DFT results

DFT (r2SCAN) gives PaNa3S4 [P2/c, No. 13] a theoretical spin-orbit-corrected direct band-gap energy of 1.98 eV.